Computed values

a (100)-oriented tetragonal CaCo<sub>2</sub>P<sub>2</sub> surface in I4/mmm (5.7 Å film) was studied in r2SCAN meta-GGA (remark: doubtful: it includes the strain energy of another functional's geometry), where its γ<sub>surf</sub> equals 1.55 J/m^2. Within HSEsol, a (010)-oriented orthorhombic ordered Hf<sub>0.5</sub>Ti<sub>0.5</sub>O<sub>2</sub> surface in P2<sub>1</sub>2<sub>1</sub>2 (7.6 Å film) is found to have an ionization potential (IP) of 7.61 eV. Within DFT (PBEsol), a (010)-oriented orthorhombic Nb<sub>6</sub>AsP<sub>5</sub> surface in Imm2 (10.1 Å film) is found to have an average distance from each atom to its closest neighbor of 2.477 angstrom, a z<sub>max</sub> − z<sub>min</sub> of the slab's atomic positions of 8.383 angstrom and a shortest interatomic distance of 2.431 angstrom. a (11-20)-oriented trigonal In<sub>2</sub>NP surface in P3m1 (3.9 Å film) was studied in DFT (PBE), where its electron affinity equals 3.82 eV. In4GaSb3As2 in Cm was studied in PET-OMat-S (machine-learned potential), where its volume equals 32.3 Å³/atom. Within DFT (PBEsol), monoclinic HfGeO<sub>4</sub> in C2/m (remark: doubtful) is found to have a directionally averaged hole effective mass (harmonic mean) of 2.333 m_e. monoclinic MoReS<sub>4</sub> in Cc was studied in rev-vdW-DF2, where its theoretical E<sub>g</sub> equals 0.00 eV. a (110)-oriented orthorhombic ordered Ge<sub>0.5</sub>Si<sub>0.5</sub>O<sub>2</sub> surface in C222<sub>1</sub> (10.1 Å film) was studied in HSE06@PBE, where its theoretical E<sub>g</sub> equals 5.67 eV. Within PET-OMAD-S+D3(BJ) (machine-learned potential), a (0001)-oriented hexagonal CrSi<sub>2</sub> surface (10.5 Å film) is found to have a γ<sub>surf</sub> of 2.78 J/m^2. Within MACE-MPA-0 (machine-learned potential), orthorhombic Pt<sub>5</sub>NiGe<sub>3</sub>Si in Amm2 is found to have a volume of 15.7 Å³/atom. Ag-site Mn (Mn<sub>Ag</sub>) in hexagonal Li<sub>2</sub>AgP in P6<sub>3</sub>/mmc (1 in 6) was studied in DFT (PBE) (remark: doubtful: it includes the strain energy of another functional's geometry), where its ΔE<sub>sub</sub> equals 0.41 eV. Within DFT (PBEsol), rhombohedral ordered Na<sub>0.5</sub>Li<sub>0.5</sub>Ta<sub>0.5</sub>Nb<sub>0.5</sub>O<sub>3</sub> in R3 is found to have an elastic stiffness coefficient c<sub>44</sub> of 58.68 GPa, a maximum zone-centre vibrational frequency of the computational cell of 911.9 cm-1, a NaLiTa<sub>2</sub>O<sub>6</sub>–NaLiNb<sub>2</sub>O<sub>6</sub> mixing energy (R3 endmembers as reference) of 2.106 meV per atom, a ν (Hill average) of 0.242, a v<sub>L</sub> (polycrystal) of 5.844 km/s and a transverse wave speed c<sub>T</sub> in a polycrystalline solid of 3.409 km/s.